{"compound": "P4/mmm Ca3BN3(110) on Fddd InOF(100)", "method": "r²SCAN+rVV10 with HSE06 band edges", "VBO (Ca₃BN₃ relative to InOF) [eV]": 3.41, "CBO (Ca₃BN₃ relative to InOF) [eV]": 1.56}
{"compound": "LiBr(100) [Fm3̄m]/Cu₂ZnSnS₄(001) [I4̄] interface, fit 2", "method": "r²SCAN+rVV10 with HSE06 band edges", "VBO (LiBr relative to Cu₂ZnSnS₄) [eV]": -2.39, "CBO (LiBr relative to Cu₂ZnSnS₄) [eV]": 2.41}
{"compound": "SrN₂O₆(110) [Pa3̄]/Ca₂Nb₂O₇(110) [Fd3̄m] interface", "method": "r²SCAN+rVV10 with HSE06 band edges", "VBO (SrN₂O₆ relative to Ca₂Nb₂O₇) [eV]": -2.49, "CBO (SrN₂O₆ relative to Ca₂Nb₂O₇) [eV]": 0.363}
{"compound": "WO₃(001) [P4/nmm]/BaO₂(001) [I4/mmm] interface", "method": "r²SCAN+rVV10 with HSE06 band edges", "VBO (WO₃ relative to BaO₂) [eV]": -1.28, "CBO (WO₃ relative to BaO₂) [eV]": -3.47}